## Ru(0001), with a quarter layer of O in hcp hollows (2×2), band of the Ru-C stretch of CH bonded to two C and Ru (mixed with the skeletal bend at CH bonded to two C and Ru; one mode per cell) at the reacting site after the step RuCp2 → Ru(C5H5)* + C5H5*, 1.0 nm² cell
rev-vdW-DF2 results
remark: not checked against measurements; another conformer than in r2SCAN+rVV10; the product may have lower forms
per-cell infrared absorption intensity for light polarized normal to the surface: 0.0 km/mol

## ZrO2 (zirconium oxide) (Pca21, orthorhombic), iron in an interstitial position (Fe_i)
G0W0 from r2SCAN + r2SCAN relaxation energies results
remark: a lower state may be missing; less sure for a partly filled d or f shell; the host's gap may be too narrow; not converged with the cell's size; not checked against measurements
charge-state transition level (3+/2+) referenced to the VBM: 2.18 eV
charge-state transition level (−/2−) referenced to the VBM: 4.99 eV

## the gas-phase dissociative ionization e⁻ + Cu(acac)(py) → Cu(py) + acac⁺ (rearranged) + 2 e⁻, acac: acetylacetonato, py: pyridine
PBE0-D3(BJ)//ωB97X-D3(BJ) results
remark: not checked against measurements
0 K thermochemical threshold energy: 12.38 eV

## the gas-phase dissociation V(OH)(OEt)3⁻ → V(OH)(OEt)2⁻ + OEt
ωB97M-V//ωB97X-D3(BJ) results
remark: not checked against measurements; a structure keeps a stray imaginary mode
dissociation energy D_0: 3.98 eV

## amorphous indium zinc oxide with an atomic In:Zn ratio of 5:1, Zn atom (with a share of the trapped electrons; neighbours O at 1.94, 1.96 and 2.06 Å; nearest metal In at 2.65 Å; 4.12 Å from the defect) at interstitial H (charge -1; as a hydroxyl; nearest metals In at 2.5 Å, In at 2.6 Å, In at 2.6 Å, In at 2.8 Å and In at 2.9 Å)
r2SCAN results
remark: not checked against measurements; a learned potential made the glass; it may ionize in a larger cell; metals trap two of the electrons, and in HSE06 such forms are almost never as stable as charge +1; without the cell's charged background, about 0.2 eV higher per unit of positive charge; with the core hole its sign may differ
initial-state ΔBE(Zn 1s) vs. the Zn mean in the defect-free film: 0.53 eV
defect-induced initial-state shift in the Zn 1s binding energy of the same atom: 0.33 eV

## amorphous In-Ga-Zn oxide (In:Ga:Zn = 1:4:1), O atom (neighbours Ga at 1.84 Å (which has 4 O), Zn at 1.92 Å (4 O), In at 2.26 Å (5 O)), defect-free, quenched sample 5, 1 eV broadening, energy scale calibrated to ZnO's measured peak
LAK with a full core hole on r2SCAN geometries results
remark: such values missed their lab check; a learned potential made the glass
O K-edge absorption threshold (taken at a cross-section of 0.25 Mb): 531.91 eV
E_centroid (O K-edge XAS, 528–548 eV): 538.40 eV
photon energy of the 1st of 4 absorption maxima at the oxygen K edge: 533.8 eV
position of the 2nd of 4 oxygen K-edge absorption peaks: 535.1 eV
position of the 3rd of 4 oxygen K-edge X-ray absorption peaks: 537.0 eV
O K-edge NEXAFS peak position (4th of 4): 543.7 eV

## HfO2 (Pca21), C on O's site next to F on O's site, charge +1, at a 3-fold site of O, C1 symmetry, local vibrational mode: the only one, an asymmetric Hf-C-Hf stretch
PBEsol at r2SCAN's lattice results
remark: its lab check passed, but had no case like this; the structure may be metastable in r2SCAN; may lie within the host's longitudinal optical band
ω_harm (96-site cell, 1 k-point): 812 cm-1

## interstitial hydrogen near the SiO2-on-Si0.5Ge0.5(001) interface, Si0.5Ge0.5 strained to Si, 0.4 Å into the amorphous SiO2 from interface 2, bonded to 1 Si at charge +1, bonded to 1 Si at charge -1
HSE06 results
remark: one site in one model; its depth differs with its charge
spin-only total magnetic moment of the supercell, charge state +1: 0.00 Bohr magnetons
shortest bond length of the H atom, to Si, charge state +1: 1.459 Å
partial charge of the hydrogen atom from intrinsic atomic orbitals, charge state +1: -0.13 e

## Al on Si's site near the interface of pseudomorphic Si0.75Ge0.25 on Si(001), 2.0 Å into the Si from interface 1, at a site bonded to 4 Si, Fermi level at the VBM of Si0.75Ge0.25, against fcc Al and Si
r2SCAN results
remark: one site in one model; not checked against measurements
E_form(q = -1): 0.85 eV

## amorphous InGaZnO4 slab bearing 6.9 OH per square nanometer of surface, band of the O-H stretch of hydrogen-bonded OH bonded to Ga and In (one mode per cell) at the reacting site after the step O-SiH3* + H2O → O-SiH2(OH)* + H2 (earlier: SiH3(NiPr2) binds at O-H and loses NiPr2 as HNiPr2), 1.2 nm² cell
PBEsol results
remark: not checked against measurements; one small patch, and a learned potential made the glass; the product may have lower forms; rough, from few k-points
IR intensity per cell summed over both in-plane directions: 2700 km/mol

## bare Ir(111), band of the W-Cl stretch of Cl bonded to W (one mode per cell) at the reacting site after the step WCl5 → WCl4* + Cl*, 1.0 nm² cell
rev-vdW-DF2 results
remark: such values missed their lab check in r2SCAN+rVV10; the product may have lower forms
harmonic wavenumber: 357 cm-1

## P-3m1 hexagonal La2O3 (11-20) film, free-standing, 7 cation layers, indexed on a 3.9 × 3.9 × 6.1 Å cell, bare
r2SCAN+rVV10 results
remark: not checked against measurements
cation Bader charge averaged over cation layer 1 on both sides (layer 1 = outermost): 2.03 e
cation Bader charge averaged over cation layer 2 on both sides (layer 1 = outermost): 2.08 e
cation Bader charge averaged over cation layer 3 on both sides (layer 1 = outermost): 2.08 e
cation Bader charge averaged over cation layer 4 on both sides (layer 1 = outermost): 2.08 e

## Mo_i in amorphous Y2O3, charge +3, Fermi level at mid-gap, mean over cells' lowest sites
r2SCAN+rVV10 on r2SCAN geometries results
remark: not checked against measurements; a learned potential made the glass; the glass settled further in some cells
heat of solution relative to bulk Mo: 0.49 eV
solution energy with a gas-phase Mo atom as reference: -5.49 eV

## β-silicon nitride, magnesium-titanium pair (Mg_Si–Ti_Si), net spin 0 μB at charge 0 and 1 μB at charge -1, in a metastable form at charge -1
r2SCAN results
remark: the spin is unsure; one vibration describes it poorly; such values missed their lab check
effective vibrational quantum ħΩ at charge 0 along the generalized coordinate Q between charge states 0 and -1: 83 meV
Huang–Rhys factor for lattice relaxation after the charge-state change 0 → -1, evaluated in charge state -1: 88
effective vibrational quantum ħΩ at charge -1 along the generalized coordinate Q between charge states 0 and -1: 34 meV
full width at half maximum of the emission band at 0 K for electron capture at charge 0: 0.71 eV

## wurtzite GaN (P63mc), Cd on Ga's site next to Mg on Ga's site, net spin 2 μB at charge 0 and 1 μB at charge -1
HSE06 results
ΔQ (0/-1): 1.24 amu^½ Å
largest single-atom relaxation between charge states 0 and -1: 0.06 Å

## reactant complex of the gas-phase protolysis ScCp2Cl + N2H4 → Sc(NH2NH)CpCl + CpH, singlet
r2SCAN-D4//ωB97X-D3(BJ) results
remark: not checked against measurements
enthalpy at 298 K with respect to the infinitely separated reactants: -106.0 kJ mol⁻¹